First-principles data

Task: estimate the r2SCAN result for Re2Pd3 in R-3m.
Answer: modulus of elasticity in shear 109 GPa and Young's modulus E 288 GPa